First-principles data

When a bilayer of HfSSe (S-Hf-Se from the bottom) on HfSSe (Se-Hf-S from the bottom) with its upper layer shifted 1/6 of the cell's long diagonal from AcB BaC stacking (sites lettered from the bottom, anions in capitals, AcB CbA is at 1/3) is calculated with r2SCAN+rVV10 (remark: not checked against measurements), the energy above the AcB CbA stacking is 30.75 meV per unit cell and the distance from the top atomic plane of the lower layer to the bottom atomic plane of the upper layer is 3.394 Å.
When a bilayer of BiTeI (Te-Bi-I from the bottom) on BiTeI (I-Bi-Te from the bottom) in AcB AcB stacking (sites lettered from the bottom, anions in capitals) is calculated with LDA (remark: not checked against measurements), the energy above the AcB CbA stacking is -51.50 meV per unit cell, the distance from the top atomic plane of the lower layer to the bottom atomic plane of the upper layer is 2.731 Å, the in-plane rigid-layer mode frequency is 20.5 cm-1 and the wavenumber of the rigid-layer breathing mode is 26.1 cm-1.